At the r2SCAN level, Rb2NaHoF6 (space group I4/m) shows an E_form of -3.6 eV per atom.
At the r2SCAN level, CaS2O6 (space group P21/c) shows an E_form of -1.9 eV per atom.
According to HSE06, LuO(OH) (space group Pnma) has an E_form of -2.7 eV per atom.
At the r2SCAN level, monoclinic Na2Ni3Fe2O10 (sodium nickel iron oxide) (space group C2, No. 5) shows an E_form of -1.3 eV per atom.